When the Co4Th4Na (001) surface [Pmmn, no. 59] (nonmagnetic calculation) is calculated with r2SCAN+rVV10, the work function is 2.98 eV.